formula	symmetry	functional	result
NdCeGeCl2	P3m1	r2SCAN+rVV10	field gradient Vzz (Ge) -1.24 ×10²¹ V/m²; field gradient's asymmetry (Ge) 0.03; quadrupole coupling size (Ge) 5.90 MHz; highest NQR line (Ge) 0.983 MHz
Mg3Ni2CuIn3	P-62m	r2SCAN	field gradient Vzz (Mg) -0.91 ×10²¹ V/m²; field gradient's asymmetry (Mg) 0.62; quadrupole coupling size (Mg) 4.40 MHz; highest NQR line (Mg) 1.24 MHz; field gradient Vzz (Ni) 1.46 ×10²¹ V/m²; field gradient's asymmetry (Ni) 0.00
YSc4Mg	P4/mmm	r2SCAN	field gradient Vzz (Y) -2.92 ×10²¹ V/m²; field gradient's asymmetry (Y) 0.00; field gradient Vzz (Mg) -0.49 ×10²¹ V/m²; field gradient's asymmetry (Mg) 0.00; quadrupole coupling size (Mg) 2.38 MHz; highest NQR line (Mg) 0.714 MHz
NaGe(CO3)(PO4)	P21/m	r2SCAN	field gradient Vzz (Na) 1.26 ×10²¹ V/m²; field gradient's asymmetry (Na) 0.85; quadrupole coupling size (Na) 3.16 MHz; highest NQR line (Na) 1.76 MHz; field gradient Vzz (Ge) -3.98 ×10²¹ V/m²; field gradient's asymmetry (Ge) 0.20
Sn2PaNa3Se6	C2/m	r2SCAN+rVV10	field gradient Vzz (Pa) 10.9 ×10²¹ V/m²; field gradient's asymmetry (Pa) 0.16; field gradient Vzz (Sn) -0.75 ×10²¹ V/m²; field gradient's asymmetry (Sn) 0.42
Ga12FeY4	Im-3m	r2SCAN	field gradient Vzz (Y) 2.72 ×10²¹ V/m²; field gradient's asymmetry (Y) 0.00; field gradient Vzz (Fe) 0.00 ×10²¹ V/m²
NiRh4Al5	P4/mmm	r2SCAN	field gradient Vzz (Ni) 1.30 ×10²¹ V/m²; field gradient's asymmetry (Ni) 0.00; quadrupole coupling size (Ni) 5.10 MHz; highest NQR line (Ni) 2.55 MHz
NaLaHgF6	P3	r2SCAN	field gradient Vzz (Na) 1.26 ×10²¹ V/m²; field gradient's asymmetry (Na) 0.00; quadrupole coupling size (Na) 3.17 MHz; highest NQR line (Na) 1.59 MHz; field gradient Vzz (La) -2.79 ×10²¹ V/m²; field gradient's asymmetry (La) 0.00
TlNa2KCl6	R3	r2SCAN+rVV10	field gradient Vzz (K) 0.94 ×10²¹ V/m²; field gradient's asymmetry (K) 0.00; quadrupole coupling size (K) 1.38 MHz; highest NQR line (K) 0.689 MHz; field gradient Vzz (Tl) -0.92 ×10²¹ V/m²; field gradient's asymmetry (Tl) 0.00
AlMg8	I4/mmm	r2SCAN	field gradient Vzz (Al) -0.50 ×10²¹ V/m²; field gradient's asymmetry (Al) 0.00; quadrupole coupling size (Al) 1.75 MHz; highest NQR line (Al) 0.526 MHz
Cu4Nb3Si4	Immm	r2SCAN	field gradient Vzz (Cu) -2.04 ×10²¹ V/m²; field gradient's asymmetry (Cu) 0.07; quadrupole coupling size (Cu) 10.9 MHz; highest NQR line (Cu) 5.44 MHz
GaZrHf	Fmmm	r2SCAN	field gradient Vzz (Hf) 10.1 ×10²¹ V/m²; field gradient's asymmetry (Hf) 0.78; quadrupole coupling size (Hf) 826 MHz; highest NQR line (Hf) 165 MHz; field gradient Vzz (Zr) 10.6 ×10²¹ V/m²; field gradient's asymmetry (Zr) 0.11
Rh3Ni	I4/mmm	r2SCAN	field gradient Vzz (Ni) -1.08 ×10²¹ V/m²; field gradient's asymmetry (Ni) 0.00; quadrupole coupling size (Ni) 4.22 MHz; highest NQR line (Ni) 2.11 MHz
CuBa2Si2O7	P-42_1m	r2SCAN	field gradient Vzz (Ba) -12.3 ×10²¹ V/m²; field gradient's asymmetry (Ba) 0.51; quadrupole coupling size (Ba) 70.4 MHz; highest NQR line (Ba) 36.7 MHz; field gradient Vzz (Cu) -16.7 ×10²¹ V/m²; field gradient's asymmetry (Cu) 0.00
RbRh(SeO4)2	R-3	r2SCAN	field gradient Vzz (Se) -7.14 ×10²¹ V/m²; field gradient's asymmetry (Se) 0.00
Ga2Ag2Mg	C2/m	r2SCAN	field gradient Vzz (Ga) -5.88 ×10²¹ V/m²; field gradient's asymmetry (Ga) 0.38; quadrupole coupling size (Ga) 24.3 MHz; highest NQR line (Ga) 12.5 MHz
Ga3ZnY3Ge2	P-62m	r2SCAN	field gradient Vzz (Y) 3.47 ×10²¹ V/m²; field gradient's asymmetry (Y) 0.39; field gradient Vzz (Zn) -2.09 ×10²¹ V/m²; field gradient's asymmetry (Zn) 0.00; quadrupole coupling size (Zn) 6.17 MHz; highest NQR line (Zn) 1.85 MHz
Cu5PdBaP2	P4/mmm	r2SCAN	field gradient Vzz (Ba) -4.38 ×10²¹ V/m²; field gradient's asymmetry (Ba) 0.00; quadrupole coupling size (Ba) 25.0 MHz; highest NQR line (Ba) 12.5 MHz; field gradient Vzz (P) 3.46 ×10²¹ V/m²; field gradient's asymmetry (P) 0.00
Pt2Ca2Ge	C2/c	r2SCAN	field gradient Vzz (Ca) 3.35 ×10²¹ V/m²; field gradient's asymmetry (Ca) 0.84; quadrupole coupling size (Ca) 3.31 MHz; highest NQR line (Ca) 0.655 MHz; field gradient Vzz (Ge) -3.39 ×10²¹ V/m²; field gradient's asymmetry (Ge) 0.12
PaKOS2	P4/mmm	r2SCAN	field gradient Vzz (K) -0.09 ×10²¹ V/m²; field gradient's asymmetry (K) 0.00; quadrupole coupling size (K) 0.132 MHz; highest NQR line (K) 0.066 MHz; field gradient Vzz (Pa) -40.5 ×10²¹ V/m²; field gradient's asymmetry (Pa) 0.00
GaSrF6	R-3m	r2SCAN	field gradient Vzz (Sr) 6.38 ×10²¹ V/m²; field gradient's asymmetry (Sr) 0.00; quadrupole coupling size (Sr) 47.1 MHz; highest NQR line (Sr) 7.85 MHz; field gradient Vzz (Ga) -1.87 ×10²¹ V/m²; field gradient's asymmetry (Ga) 0.00
Zr4NbNi4P4	I4/m	r2SCAN	field gradient Vzz (P) 1.81 ×10²¹ V/m²; field gradient's asymmetry (P) 0.60
Fr2KH3	Immm	r2SCAN+rVV10	field gradient Vzz (Fr) 10.4 ×10²¹ V/m²; field gradient's asymmetry (Fr) 0.35; field gradient Vzz (K) -1.75 ×10²¹ V/m²; field gradient's asymmetry (K) 0.87; quadrupole coupling size (K) 2.55 MHz; highest NQR line (K) 1.43 MHz
CrMoW2	P4/mmm	r2SCAN	field gradient Vzz (W) 0.03 ×10²¹ V/m²; field gradient Vzz (Mo) 2.22 ×10²¹ V/m²; field gradient's asymmetry (Mo) 0.00; quadrupole coupling size (Mo) 1.18 MHz; highest NQR line (Mo) 0.354 MHz; field gradient Vzz (Cr) -1.42 ×10²¹ V/m²
UMgTlCl6	P-31c	r2SCAN+U	field gradient Vzz (Tl) -1.89 ×10²¹ V/m²; field gradient's asymmetry (Tl) 0.00; field gradient Vzz (Mg) -0.11 ×10²¹ V/m²; field gradient's asymmetry (Mg) 0.00; quadrupole coupling size (Mg) 0.530 MHz; highest NQR line (Mg) 0.159 MHz
MnBaF6	R-3m	r2SCAN+U	field gradient Vzz (Ba) 1.38 ×10²¹ V/m²; field gradient's asymmetry (Ba) 0.00; quadrupole coupling size (Ba) 7.85 MHz; highest NQR line (Ba) 3.92 MHz; field gradient Vzz (Mn) -0.39 ×10²¹ V/m²; field gradient's asymmetry (Mn) 0.00
Ga4RhSr	Cmcm	r2SCAN	field gradient Vzz (Sr) 3.58 ×10²¹ V/m²; field gradient's asymmetry (Sr) 0.29; quadrupole coupling size (Sr) 26.4 MHz; highest NQR line (Sr) 4.38 MHz; field gradient Vzz (Rh) 2.89 ×10²¹ V/m²; field gradient's asymmetry (Rh) 0.34
α-strontium disilicide	-	r2SCAN	field gradient Vzz (Sr) 3.64 ×10²¹ V/m²; field gradient's asymmetry (Sr) 0.00; quadrupole coupling size (Sr) 26.9 MHz; highest NQR line (Sr) 4.48 MHz; field gradient Vzz (Si) -3.98 ×10²¹ V/m²; field gradient's asymmetry (Si) 0.00
NpCuFrTe3	Cmcm	r2SCAN+rVV10	field gradient Vzz (Fr) 11.9 ×10²¹ V/m²; field gradient's asymmetry (Fr) 0.74; field gradient Vzz (Cu) -0.67 ×10²¹ V/m²; field gradient's asymmetry (Cu) 0.02; quadrupole coupling size (Cu) 3.54 MHz; highest NQR line (Cu) 1.77 MHz
Li6FeO4	P42/nmc	r2SCAN+U	field gradient Vzz (Fe) -14.0 ×10²¹ V/m²; field gradient's asymmetry (Fe) 0.80; field gradient Vzz (O) -1.66 ×10²¹ V/m²; field gradient's asymmetry (O) 0.90; quadrupole coupling size (O) 1.03 MHz; highest NQR line (O) 0.276 MHz
Au2NbTa2	I4/mmm	r2SCAN	field gradient Vzz (Ta) 5.16 ×10²¹ V/m²; field gradient's asymmetry (Ta) 0.00; quadrupole coupling size (Ta) 395 MHz; highest NQR line (Ta) 84.7 MHz; field gradient Vzz (Nb) 7.01 ×10²¹ V/m²; field gradient's asymmetry (Nb) 0.00
Zn3Pd2Ba3	Cmcm	r2SCAN	field gradient Vzz (Pd) 5.65 ×10²¹ V/m²; field gradient's asymmetry (Pd) 0.99; quadrupole coupling size (Pd) 90.1 MHz; highest NQR line (Pd) 23.9 MHz